Relaxed structures from a DFT study of these cases:
- the reaction Zn(PMe3)* + PMe3(g) → Zn(PMe3)2* at the added Zn atom (originally bonded to 5 F) on ZnF2(110) with one added ZnF2 unit
- the reaction Zn(PMe3)2* + 2 F* → ZnF2(PMe3)2(g) at the added Zn atom (originally bonded to 5 F) on ZnF2(110) with one added ZnF2 unit
- the reaction Zn* + 2 F* → ZnF2(g) at the added Zn atom (originally bonded to 5 F) on ZnF2(110) with one added ZnF2 unit
- the reaction Zn* + 2 F* + 2 PMe3(g) → ZnF2(PMe3)2(g) at the added Zn atom (originally bonded to 5 F) on ZnF2(110) with one added ZnF2 unit
- the etch reaction ZnF2(s) + 2 PMe3(g) → ZnF2(PMe3)2(g) of bulk ZnF2 (P42/mnm)
- the added Zn atom (originally bonded to 5 F) carrying 1 PMe3 on ZnF2(110) with one added ZnF2 unit
- the added Zn atom (originally bonded to 5 F) carrying 2 PMe3 on ZnF2(110) with one added ZnF2 unit

They can include metastable forms and reference structures, such as a clean host or a free molecule. Learned potentials proposed many of the starting structures, and made any amorphous part.

A slab (C6F98H18P2Zn49), relaxed in r2SCAN+rVV10 with the first 40 atoms held:
173
Lattice="13.2354 0 0 6.6177 12.4841 0 0 0 30" pbc="T T F"
F 0.038 0 6
F 6.654 0 6
F 6.655 3.121 6
F 13.273 3.121 6
F 6.655 6.242 6
F 13.272 6.242 6
F 6.656 9.364 6
F 13.272 9.363 6
F 4.474 1.561 6.997
F 11.092 1.561 6.997
F 4.474 4.682 6.997
F 11.091 4.682 6.997
F 4.474 7.803 6.997
F 11.091 7.803 6.997
F 11.091 10.924 6.997
F 17.709 10.924 6.997
Zn 6.56 1.561 7.133
Zn 13.178 1.561 7.133
Zn 6.56 4.682 7.133
Zn 13.178 4.682 7.133
Zn 6.56 7.803 7.133
Zn 13.178 7.803 7.133
Zn 6.56 10.924 7.133
Zn 13.178 10.924 7.133
F 2.024 1.561 7.246
F 8.642 1.561 7.245
F 8.642 4.682 7.246
F 15.259 4.682 7.246
F 8.642 7.803 7.246
F 15.259 7.803 7.245
F 8.642 10.924 7.246
F 15.259 10.924 7.246
Zn 3.267 0 7.312
Zn 9.885 0 7.311
Zn 3.267 3.121 7.311
Zn 9.884 3.121 7.311
Zn 9.884 6.242 7.312
Zn 16.502 6.242 7.311
Zn 9.884 9.363 7.312
Zn 16.502 9.363 7.311
F 6.461 0 8.557
F 13.078 0 8.559
F 6.458 3.122 8.557
F 13.077 3.123 8.556
F 6.462 6.245 8.558
F 13.08 6.242 8.552
F 6.462 9.361 8.559
F 13.081 9.362 8.553
F 10.03 0.003 9.259
F 3.41 3.116 9.26
F 10.028 3.147 9.262
F 3.406 6.239 9.261
F 10.013 6.269 9.287
F 10.01 9.336 9.288
F 16.644 9.368 9.261
F 10.024 12.458 9.263
F 1.319 1.564 10.425
F 7.937 1.557 10.423
F 14.562 4.675 10.428
F 14.563 7.803 10.43
F 14.565 10.93 10.425
Zn 3.309 1.552 10.532
Zn 9.928 1.566 10.529
Zn 3.311 4.676 10.547
F 7.931 4.678 10.452
Zn 13.235 6.24 10.537
F 7.934 7.804 10.497
Zn 16.547 7.804 10.541
Zn 13.235 9.369 10.542
F 7.932 10.926 10.456
Zn 0.004 0.003 10.562
Zn 6.619 0.002 10.561
Zn 6.619 3.117 10.557
Zn 13.235 3.118 10.555
Zn 9.927 4.707 10.585
Zn 6.619 6.239 10.551
Zn 6.619 9.366 10.552
Zn 9.928 10.897 10.589
Zn 16.547 10.928 10.552
F 5.296 1.557 10.676
F 11.916 1.562 10.678
F 5.292 4.673 10.667
F 11.927 4.678 10.687
F 5.293 7.804 10.667
Zn 9.929 7.804 10.681
F 11.931 7.803 10.696
F 11.925 10.929 10.681
F 18.528 10.933 10.671
F 3.19 0.027 11.828
F 9.836 0.001 11.848
F 3.213 3.12 11.847
F 9.817 3.092 11.822
F 16.458 6.243 11.843
F 16.458 9.362 11.848
F 9.834 6.207 11.914
F 9.842 9.399 11.92
F 13.475 6.218 12.534
F 13.471 9.396 12.536
F 0.133 0.024 12.574
F 6.813 0.019 12.568
F 6.742 3.096 12.565
F 13.431 3.095 12.567
F 6.686 6.218 12.554
F 6.689 9.394 12.558
F 11.283 7.788 13.648
Zn 3.353 0.014 13.774
Zn 3.349 3.128 13.79
Zn 9.973 3.104 13.767
F 11.259 4.596 13.759
Zn 3.367 6.243 13.778
Zn 16.594 9.364 13.787
F 11.261 11.008 13.762
Zn 16.587 12.477 13.792
F 11.225 1.547 13.906
F 4.599 1.575 13.897
F 4.597 4.681 13.908
Zn 13.282 4.674 13.928
Zn 9.999 6.229 13.942
F 4.598 7.806 13.916
Zn 6.704 7.807 13.916
F 8.714 7.811 13.942
Zn 13.274 7.812 13.857
F 17.835 10.924 13.912
Zn 6.68 1.559 13.997
Zn 13.299 1.567 14.012
F 8.732 4.604 14.037
Zn 6.693 4.67 13.967
Zn 10.025 9.37 13.952
Zn 6.698 10.938 13.973
Zn 13.282 10.933 13.974
F 8.767 1.542 14.139
F 2.145 1.581 14.149
F 15.381 4.698 14.148
F 15.379 7.796 14.133
F 8.744 10.99 14.076
F 15.384 10.91 14.153
F 6.578 3.124 15.148
F 6.589 6.254 15.118
F 13.203 6.264 15.09
F 13.212 9.333 15.098
F 6.593 9.355 15.126
F 13.202 0.001 15.158
F 13.235 3.152 15.156
F 13.236 12.48 15.152
F 10.218 6.253 15.867
F 10.325 9.286 15.87
H 14.634 7.43 16.426
Zn 10.749 7.762 16.938
H 7.573 9.382 16.942
H 7.434 6.483 16.973
H 13.062 5.036 17.053
H 14.347 8.957 17.259
C 14.396 7.877 17.388
P 12.787 7.254 17.935
C 7.716 6.5 18.028
C 7.877 9.382 17.991
C 12.961 5.452 18.055
H 15.153 7.611 18.13
H 8.494 10.264 18.167
H 8.225 5.562 18.253
P 8.834 7.887 18.338
H 12.067 5.03 18.516
H 6.817 6.584 18.643
H 6.987 9.424 18.624
H 13.834 5.191 18.656
C 12.733 7.794 19.679
H 12.676 8.882 19.725
H 11.856 7.379 20.174
H 13.629 7.463 20.208
C 9.026 7.896 20.153
H 9.491 6.968 20.487
H 9.65 8.734 20.465
H 8.048 7.987 20.631

A slab (C6F98H18P2Zn49), relaxed in r2SCAN+rVV10 with the first 40 atoms held:
173
Lattice="13.2354 0 0 6.6177 12.4841 0 0 0 30" pbc="T T F"
F 0.038 0 6
F 6.654 0 6
F 6.655 3.121 6
F 13.273 3.121 6
F 6.655 6.242 6
F 13.272 6.242 6
F 6.656 9.364 6
F 13.272 9.363 6
F 4.474 1.561 6.997
F 11.092 1.561 6.997
F 4.474 4.682 6.997
F 11.091 4.682 6.997
F 4.474 7.803 6.997
F 11.091 7.803 6.997
F 11.091 10.924 6.997
F 17.709 10.924 6.997
Zn 6.56 1.561 7.133
Zn 13.178 1.561 7.133
Zn 6.56 4.682 7.133
Zn 13.178 4.682 7.133
Zn 6.56 7.803 7.133
Zn 13.178 7.803 7.133
Zn 6.56 10.924 7.133
Zn 13.178 10.924 7.133
F 2.024 1.561 7.246
F 8.642 1.561 7.245
F 8.642 4.682 7.246
F 15.259 4.682 7.246
F 8.642 7.803 7.246
F 15.259 7.803 7.245
F 8.642 10.924 7.246
F 15.259 10.924 7.246
Zn 3.267 0 7.312
Zn 9.885 0 7.311
Zn 3.267 3.121 7.311
Zn 9.884 3.121 7.311
Zn 9.884 6.242 7.312
Zn 16.502 6.242 7.311
Zn 9.884 9.363 7.312
Zn 16.502 9.363 7.311
F 6.46 -0.001 8.556
F 13.077 -0.001 8.557
F 6.46 3.122 8.559
F 13.078 3.122 8.557
F 6.462 6.244 8.559
F 13.081 6.244 8.553
F 6.462 9.361 8.559
F 13.081 9.364 8.552
F 10.028 0.005 9.26
F 3.413 3.118 9.26
F 10.024 3.148 9.263
F 3.409 6.238 9.261
F 10.011 6.269 9.288
F 10.013 9.336 9.287
F 16.642 9.367 9.261
F 10.029 12.459 9.261
F 1.32 1.564 10.422
F 7.937 1.557 10.424
F 14.565 4.675 10.424
F 14.564 7.802 10.429
F 14.563 10.93 10.428
Zn 3.31 1.556 10.529
Zn 9.928 1.569 10.532
F 7.932 4.679 10.456
Zn 13.236 6.236 10.541
F 7.934 7.802 10.496
Zn 16.547 7.802 10.541
Zn 13.235 9.366 10.538
F 7.932 10.927 10.451
Zn 16.547 10.93 10.548
Zn 0.003 0.004 10.557
Zn 6.619 0.003 10.556
Zn 6.621 3.118 10.562
Zn 13.237 3.12 10.56
Zn 3.312 4.677 10.551
Zn 9.928 4.708 10.59
Zn 6.619 6.239 10.552
Zn 6.62 9.366 10.551
Zn 9.928 10.899 10.584
F 5.299 1.559 10.679
F 11.915 1.563 10.676
F 5.293 4.673 10.671
F 11.925 4.677 10.681
F 5.293 7.802 10.667
Zn 9.93 7.8 10.679
F 11.932 7.802 10.696
F 11.927 10.928 10.686
F 18.528 10.932 10.668
F 3.195 0.029 11.821
F 9.832 0.001 11.847
F 3.218 3.12 11.849
F 9.81 3.094 11.829
F 16.459 6.244 11.848
F 16.46 9.363 11.843
F 9.841 6.207 11.92
F 9.835 9.398 11.912
F 13.473 6.208 12.535
F 13.475 9.387 12.534
F 0.126 0.025 12.566
F 6.817 0.026 12.567
F 6.751 3.097 12.574
F 13.43 3.101 12.568
F 6.69 6.213 12.558
F 6.688 9.388 12.554
F 11.284 7.813 13.646
F 11.263 11.011 13.747
Zn 3.357 0.018 13.766
Zn 3.352 3.129 13.792
Zn 9.972 3.107 13.774
F 11.26 4.598 13.764
Zn 3.361 6.242 13.786
Zn 16.604 9.363 13.778
Zn 16.586 12.477 13.79
F 11.218 1.546 13.899
F 4.608 1.575 13.903
F 4.601 4.681 13.911
F 4.599 7.8 13.92
Zn 6.705 7.799 13.917
F 8.716 7.798 13.944
Zn 13.275 7.794 13.854
Zn 10.005 9.378 13.936
Zn 13.284 10.931 13.932
F 17.835 10.925 13.909
Zn 6.682 1.554 14.011
Zn 13.299 1.561 14
Zn 6.699 4.667 13.974
Zn 13.282 4.671 13.972
Zn 10.022 6.235 13.954
Zn 6.696 10.936 13.967
F 8.736 11.001 14.042
F 8.764 1.54 14.149
F 2.151 1.58 14.14
F 8.743 4.614 14.071
F 15.379 7.808 14.128
F 15.383 10.907 14.149
F 15.385 4.696 14.156
F 6.594 6.251 15.125
F 13.204 6.271 15.096
F 13.207 9.34 15.091
F 6.593 9.352 15.119
F 19.817 12.48 15.15
F 6.583 3.119 15.157
F 13.237 3.125 15.152
F 13.233 12.453 15.156
F 10.309 6.321 15.875
F 10.25 9.36 15.857
H 14.65 8.156 16.399
Zn 10.764 7.843 16.928
H 7.503 6.386 16.97
H 7.514 9.285 16.953
H 13.083 10.54 17.093
H 14.382 6.621 17.223
C 14.423 7.7 17.359
P 12.814 8.305 17.926
C 7.791 6.406 18.024
C 7.821 9.291 18.001
H 15.182 7.967 18.098
C 12.989 10.103 18.086
H 8.34 5.49 18.243
H 8.398 10.2 18.178
P 8.848 7.84 18.336
H 6.891 6.452 18.642
H 6.934 9.29 18.639
H 12.097 10.516 18.562
H 13.866 10.352 18.687
H 12.719 6.625 19.662
C 12.769 7.714 19.652
C 9.046 7.853 20.151
H 13.666 8.032 20.187
H 11.892 8.107 20.166
H 9.62 6.985 20.476
H 9.567 8.758 20.466
H 8.066 7.828 20.633

A slab (C6F98H18P2Zn49), relaxed in r2SCAN+rVV10 with the first 40 atoms held:
173
Lattice="13.2354 0 0 6.6177 12.4841 0 0 0 30" pbc="T T F"
F 0.038 0 6
F 6.654 0 6
F 6.655 3.121 6
F 13.273 3.121 6
F 6.655 6.242 6
F 13.272 6.242 6
F 6.656 9.364 6
F 13.272 9.363 6
F 4.474 1.561 6.997
F 11.092 1.561 6.997
F 4.474 4.682 6.997
F 11.091 4.682 6.997
F 4.474 7.803 6.997
F 11.091 7.803 6.997
F 11.091 10.924 6.997
F 17.709 10.924 6.997
Zn 6.56 1.561 7.133
Zn 13.178 1.561 7.133
Zn 6.56 4.682 7.133
Zn 13.178 4.682 7.133
Zn 6.56 7.803 7.133
Zn 13.178 7.803 7.133
Zn 6.56 10.924 7.133
Zn 13.178 10.924 7.133
F 2.024 1.561 7.246
F 8.642 1.561 7.245
F 8.642 4.682 7.246
F 15.259 4.682 7.246
F 8.642 7.803 7.246
F 15.259 7.803 7.245
F 8.642 10.924 7.246
F 15.259 10.924 7.246
Zn 3.267 0 7.312
Zn 9.885 0 7.311
Zn 3.267 3.121 7.311
Zn 9.884 3.121 7.311
Zn 9.884 6.242 7.312
Zn 16.502 6.242 7.311
Zn 9.884 9.363 7.312
Zn 16.502 9.363 7.311
F 6.47 0 8.558
F 6.47 3.124 8.556
F 13.089 3.122 8.556
F 6.47 6.245 8.555
F 13.088 6.242 8.559
F 6.471 9.36 8.556
F 13.089 9.364 8.559
F 19.706 12.482 8.558
F 10 0.002 9.261
F 3.384 3.118 9.26
F 9.997 3.148 9.262
F 3.386 6.238 9.262
F 9.98 6.27 9.288
F 9.982 9.337 9.289
F 16.618 9.368 9.263
F 9.998 12.457 9.263
F 1.311 1.563 10.461
Zn 3.3 1.554 10.531
F 7.927 1.557 10.46
Zn 9.918 1.565 10.53
F 7.919 4.68 10.495
F 14.553 4.678 10.461
Zn 6.6 6.239 10.541
F 7.918 7.804 10.536
F 14.552 7.803 10.46
Zn 16.532 7.804 10.543
Zn 6.6 9.37 10.546
F 7.92 10.926 10.492
F 14.551 10.928 10.464
Zn 6.603 0 10.563
Zn 13.222 0.004 10.563
F 5.287 1.56 10.641
F 11.905 1.563 10.642
Zn 6.606 3.115 10.557
Zn 13.223 3.12 10.559
Zn 3.298 4.677 10.551
F 5.28 4.67 10.639
Zn 9.917 4.707 10.588
Zn 13.218 6.24 10.557
F 5.278 7.804 10.635
Zn 13.218 9.364 10.557
Zn 9.917 10.897 10.591
Zn 16.531 10.927 10.555
F 18.512 10.935 10.634
F 11.914 4.676 10.66
Zn 9.916 7.804 10.683
F 11.915 7.803 10.677
F 11.914 10.928 10.662
F 3.242 0.03 11.829
F 9.849 3.09 11.823
F 9.853 -0.001 11.854
F 3.237 3.122 11.853
F 9.883 6.206 11.917
F 16.475 6.245 11.851
F 9.876 9.399 11.922
F 16.477 9.359 11.856
F 6.587 6.214 12.546
F 0.045 0.026 12.574
F 6.732 0.021 12.576
F 6.664 3.086 12.572
F 13.361 3.104 12.572
F 13.398 6.226 12.556
F 6.589 9.4 12.551
F 13.395 9.383 12.557
Zn 3.34 0.02 13.778
Zn 3.334 3.13 13.798
Zn 9.953 3.099 13.772
Zn 16.54 6.243 13.79
F 8.656 7.79 13.807
F 11.228 7.811 13.796
Zn 16.546 9.361 13.798
Zn 16.573 12.473 13.799
F 11.191 1.54 13.945
F 8.685 4.588 13.927
F 11.216 4.607 13.871
Zn 6.662 4.67 13.94
Zn 6.661 7.811 13.869
Zn 13.233 7.804 13.933
F 8.685 11.018 13.935
F 11.208 10.988 13.902
F 4.579 1.585 13.956
Zn 6.657 1.57 14.02
Zn 13.273 1.556 14.007
F 4.568 4.702 13.987
Zn 13.252 4.665 13.975
Zn 9.959 6.225 13.952
F 4.565 7.796 13.999
Zn 9.934 9.375 13.963
Zn 6.662 10.932 13.988
Zn 13.25 10.944 13.973
F 17.802 10.9 13.998
F 8.732 1.542 14.109
F 2.119 1.577 14.106
F 15.348 4.68 14.104
F 15.343 7.804 14.107
F 15.346 10.928 14.097
F 13.231 6.243 15.12
F 6.663 6.259 15.113
F 6.67 9.332 15.127
F 13.237 9.369 15.12
F 6.611 0.006 15.165
F 13.232 3.117 15.158
F 6.582 3.153 15.17
F 19.807 12.477 15.166
F 9.817 6.27 15.887
F 9.745 9.283 15.9
H 5.17 7.375 16.376
Zn 9.108 7.763 16.869
H 12.525 8.648 16.96
H 6.798 5.029 17.122
H 12.535 6.9 17.105
H 5.423 8.933 17.166
C 5.411 7.855 17.32
C 12.447 7.827 17.675
P 7.053 7.304 17.851
C 6.923 5.51 18.091
H 4.681 7.583 18.086
H 13.259 7.896 18.404
H 7.841 5.137 18.547
P 10.849 7.891 18.501
H 6.076 5.269 18.738
H 10.888 10.277 18.716
H 11.032 5.623 19.28
C 10.88 9.454 19.432
H 7.128 9.051 19.522
C 7.13 7.961 19.554
C 10.96 6.592 19.775
H 8.044 7.631 20.048
H 6.271 7.622 20.137
H 9.991 9.548 20.058
H 11.771 9.518 20.06
H 10.079 6.589 20.417
H 11.848 6.738 20.394

A slab (C6F98H18P2Zn49), relaxed in r2SCAN+rVV10 with the first 40 atoms held:
173
Lattice="13.2354 0 0 6.6177 12.4841 0 0 0 30" pbc="T T F"
F 0.038 0 6
F 6.654 0 6
F 6.655 3.121 6
F 13.273 3.121 6
F 6.655 6.242 6
F 13.272 6.242 6
F 6.656 9.364 6
F 13.272 9.363 6
F 4.474 1.561 6.997
F 11.092 1.561 6.997
F 4.474 4.682 6.997
F 11.091 4.682 6.997
F 4.474 7.803 6.997
F 11.091 7.803 6.997
F 11.091 10.924 6.997
F 17.709 10.924 6.997
Zn 6.56 1.561 7.133
Zn 13.178 1.561 7.133
Zn 6.56 4.682 7.133
Zn 13.178 4.682 7.133
Zn 6.56 7.803 7.133
Zn 13.178 7.803 7.133
Zn 6.56 10.924 7.133
Zn 13.178 10.924 7.133
F 2.024 1.561 7.246
F 8.642 1.561 7.245
F 8.642 4.682 7.246
F 15.259 4.682 7.246
F 8.642 7.803 7.246
F 15.259 7.803 7.245
F 8.642 10.924 7.246
F 15.259 10.924 7.246
Zn 3.267 0 7.312
Zn 9.885 0 7.311
Zn 3.267 3.121 7.311
Zn 9.884 3.121 7.311
Zn 9.884 6.242 7.312
Zn 16.502 6.242 7.311
Zn 9.884 9.363 7.312
Zn 16.502 9.363 7.311
F 13.082 6.247 8.544
F 13.074 0.002 8.556
F 6.466 3.117 8.56
F 13.079 3.122 8.55
F 6.463 6.241 8.564
F 6.468 9.361 8.562
F 13.087 9.364 8.552
F 13.079 12.48 8.56
F 10.008 0.006 9.264
F 3.405 3.118 9.261
F 10.008 3.148 9.269
F 3.386 6.244 9.264
F 10.017 6.262 9.29
F 10.017 9.324 9.28
F 16.618 9.369 9.264
F 10.037 12.472 9.256
F 1.317 1.558 10.431
F 7.933 1.556 10.443
F 14.563 4.667 10.417
F 7.924 10.936 10.447
Zn 3.308 1.564 10.536
Zn 9.921 1.57 10.54
Zn 13.234 3.111 10.549
F 7.93 4.683 10.468
Zn 13.228 6.23 10.513
F 7.933 7.791 10.506
F 14.555 7.811 10.46
Zn 16.543 7.806 10.549
Zn 13.23 9.371 10.537
Zn 9.922 10.908 10.545
F 14.554 10.928 10.453
Zn 6.61 0.007 10.558
Zn 13.224 0.001 10.56
Zn 6.622 3.126 10.566
Zn 3.308 4.681 10.552
Zn 9.926 4.706 10.607
Zn 6.611 6.24 10.571
F 5.284 7.803 10.649
Zn 6.62 9.361 10.563
Zn 16.542 10.931 10.553
F 5.299 1.566 10.683
F 11.905 1.564 10.66
F 5.284 4.668 10.655
F 11.928 4.665 10.665
Zn 9.928 7.77 10.694
F 11.94 7.81 10.691
F 11.927 10.923 10.692
F 18.518 10.931 10.651
F 3.218 0.029 11.811
F 9.82 3.091 11.849
F 3.215 3.124 11.855
F 9.889 6.182 11.943
F 16.458 6.246 11.855
F 9.812 9.411 11.853
F 16.461 9.367 11.856
F 16.443 12.483 11.86
F 13.472 6.176 12.497
F 0.07 0.033 12.569
F 6.794 0.023 12.577
F 6.758 3.11 12.579
F 13.408 3.088 12.561
F 6.63 6.2 12.571
F 6.638 9.39 12.556
F 13.488 9.408 12.579
F 11.301 7.867 13.529
Zn 3.341 0.015 13.762
Zn 3.36 3.126 13.799
Zn 9.965 3.129 13.795
F 11.266 4.616 13.837
Zn 3.37 6.241 13.795
F 8.676 7.745 13.776
Zn 13.275 7.766 13.769
Zn 9.895 9.357 13.833
Zn 16.587 9.362 13.796
F 11.246 10.992 13.762
Zn 16.553 12.481 13.804
F 4.606 1.557 13.918
F 11.199 1.559 13.935
F 4.595 4.668 13.936
Zn 13.293 4.652 13.92
Zn 13.247 10.91 13.941
F 8.693 11.026 13.941
Zn 6.678 1.553 13.987
Zn 13.283 1.557 14.006
Zn 6.71 4.677 14.011
F 4.572 7.804 13.959
Zn 6.692 7.79 13.987
Zn 6.659 10.93 13.979
F 17.787 10.941 13.951
F 8.748 1.541 14.149
F 2.143 1.59 14.13
F 8.767 4.643 14.135
F 15.381 4.699 14.141
Zn 10.051 6.285 14.053
F 15.344 7.816 14.116
F 15.325 10.883 14.169
F 13.264 6.274 15.042
F 6.598 9.367 15.124
F 13.21 0.002 15.157
F 6.582 3.094 15.154
F 13.25 3.139 15.154
F 6.578 6.237 15.151
F 12.993 9.243 15.176
F 13.242 12.432 15.16
F 10.002 9.297 15.725
F 10.546 6.714 15.851
H 11.275 12.229 16.066
Zn 11.557 8.426 16.51
H 9.65 11.575 16.493
H 14.855 6.757 16.631
H 12.67 4.806 16.814
C 10.603 11.941 16.878
H 3.822 0.325 17.522
C 14.621 7.066 17.648
H 13.535 11.697 17.564
C 12.396 5.207 17.787
H 14.947 8.098 17.787
P 11.418 10.602 17.812
H 11.318 5.102 17.909
P 12.82 6.965 17.863
H 15.136 6.424 18.365
C 12.922 11.43 18.427
H 12.919 4.656 18.572
H 9.373 10.088 18.974
H 12.677 12.342 18.978
H 13.494 10.765 19.076
C 10.344 10.478 19.286
C 12.605 7.365 19.633
H 12.907 8.395 19.823
H 10.202 11.456 19.751
H 11.555 7.255 19.909
H 10.773 9.794 20.018
H 13.206 6.7 20.257
